formula, symmetry, system, functional, remark, E_f [eV]
ordered W0.75Mo0.25Se2, Pmm2, "neutral tungsten-on-selenium antisite defect (W_Se) (site 2 of 4), vs. pure elements, 24 atoms/cell", PET-MAD-S 1.6 (machine-learned potential), doubtful: it includes the strain energy of another functional's geometry, 5.2